KNa₄Ba in P-6m2 | MACE-MPA-0 (machine-learned potential) | E_f: 0.00 eV/atom
WMo₃S₄Se₄ in P3m1, neutral S vacancy (site 2 of 4), 36-atom simulation cell | r²SCAN+D3(BJ) | calculated occupied-unoccupied gap: 0.134 eV